Compound  Space group  System  Method  Substitution energy [eV]
calcium palladium silicide (CaPd₂Si₂)  I4/mmm  Ge_Si, site fraction 1/10  PBEsol  0.2
fergusonite YNbO4  C2/c  Ti substituting for Nb, 1 in 4  PET-OMat-S (machine-learned potential)  1.1
tantalum niobium nitride (Ta₂NbN₃)  R32  Hf_Ta, site fraction 1/8  LDA  -0.4
niobium nitride (NbN)  I4₁md  Si_N, site fraction 1/18  PET-OMat-S (machine-learned potential)  4.5